Computed values

transition-state theory on HSE06-D3(BJ)//r2SCAN+rVV10 run on α-cristobalite SiO2(101) terminated by 4.9 non-geminal single silanol groups per nm², reaction O-WF5* + N2H4 → O-WF4(NHNH2)* + HF (co-reactant's ligand exchange; following O-H* + WF6 → O-WF5* + HF; the grafted W is bonded to one O of the surface), A = 1.63 nm² per surface cell (remark: r2SCAN+rVV10 missed its lab check on barriers; a higher saddle may lie on the way; a lower path may exist) finished: log10 r (r in s⁻¹ per free site), from the gas phase at 1 Torr and 100 °C = -7.3, log10 r (r in s⁻¹ per free site), from the gas phase at 1 Torr and 200 °C = -6.2, log10 r (r in s⁻¹ per free site), from the gas phase at 1 Torr and 300 °C = -5.5, log10 r (r in s⁻¹ per free site), from the gas phase at 1 Torr and 400 °C = -5.0, log10 k_ads→TS (k in s⁻¹) at 100 °C = -5.8, log10 k_ads→TS (k in s⁻¹) at 200 °C = -2.3
transition-state theory on HSE06-D3(BJ)//r2SCAN+rVV10 with a ωB97M-V cluster correction run on Ge(111) with a monolayer of H (one on each outermost Ge atom), etch step (*Ge)Si(OH)3 + HF(g) → *GeH + SiF(OH)3(g) (HF breaking the last Si-Ge back bond), simulation cell of 1.25 nm² (remark: r2SCAN+rVV10 missed its lab check on barriers) finished: log₁₀ of the barrier-crossing rate (s⁻¹ per free site) from the gas phase at 25 °C and 1 Torr = -18.7, log₁₀ of the barrier-crossing rate (s⁻¹ per free site) from the gas phase at 250 °C and 1 Torr = -9.9, log₁₀ of the barrier-crossing rate (s⁻¹ per free site) from the gas phase at 600 °C and 1 Torr = -5.2, log10 of the elementary-step rate constant in s⁻¹ from the adsorbed state at T = 25 °C = -15.4, log10 of the elementary-step rate constant in s⁻¹ from the adsorbed state at T = 250 °C = -3.6, log10 of the elementary-step rate constant in s⁻¹ from the adsorbed state at T = 600 °C = 2.7